MnPt3Ni2 (P2/m) was studied in PET-OMat-S (machine-learned potential), where its formation enthalpy equals -0.21 eV atom⁻¹. lead germanide (PbGe$_5$) (P3m1) was studied in LDA (remark: doubtful: it includes the strain energy of another functional's geometry), where its formation enthalpy equals 0.16 eV atom⁻¹.